r²SCAN predicts that monoclinic intermetallic PtAu2 (C2/m) has an average volume per atom of 16.7 Å³/atom. r²SCAN gives scheelite-type NaBiW2O8 (I-4) an average volume per atom of 13.2 Å³/atom. r²SCAN gives orthorhombic intermetallic TaTiZn4 (Pmmm) an average volume per atom of 15.0 Å³/atom. PET-OMat-S+D3(BJ) (machine-learned potential) predicts that trigonal ZrSn2S3Se3 (P3m1) (-1% biaxial strain in the (0001) plane) has a min. optical phonon freq. at Γ (imag. as negative) of 20.31 cm-1.